Crystal	Symmetry	Functional	Remark	top zone-centre optical mode [cm⁻¹]
Au1 Ni3 Sn3	Cm, No. 8	PET-OMat-S (machine-learned potential)	without LO-TO splitting	226